Computed values

Crystal, System, Functional, Remark, NQCC C_Q for ¹⁷O [MHz]
InGaZnO4 quenched into the amorphous state at 270 K ps⁻¹, "O atom (bonded to 1 In, 1 Ga and 1 Zn at 1.91 to 2.04 Å), defect-free, quenched sample 3", LAK on r2SCAN geometries, such values missed their lab check; a learned potential made the glass, 5.29